Crystal & Case & Method & Remark & Result \\
\hline
a-InGaZnO₄ (low density, 5.53 g/cc) & H atom (neighbours In at 1.69 Å (which has 4 O); nearest O at 2.55 and 2.58 Å) at an O vacancy holding two H (charge 0; as two H on metals; the missing O was bonded to 2 In and 2 Zn; nearest metals In at 2.0 Å, Zn at 2.2 Å, In at 2.3 Å, Zn at 2.5 Å and Zn at 3.5 Å) & LAK on r2SCAN geometries & such values missed their lab check, which had only other elements; a learned potential made the glass & ²H quadrupolar coupling constant (C_Q) 0.069 MHz; η (EFG) 0.03 \\
amorphous SiO₂ with 4.1 OH/nm² & reaction [C2H3O2]* + AlMe2(OiPr) → Me* + [C2H3O2]AlMe(OiPr) (AlMe2(OiPr) = isopropoxodimethylaluminium) at a full inhibitor layer of acetic acid (bound by AcOH + OH* → C2H3O2* + H2O; 3.4 per nm²), 1.45 nm² cell & HSE06-D3(BJ)//r2SCAN+rVV10 & not checked against measurements; one patch of a glass that a learned potential made; the slab has a lower form & energy change of reaction from isolated reactants to adsorbed products -1.97 eV; energy of the separated products relative to the separated reactants -1.04 eV \\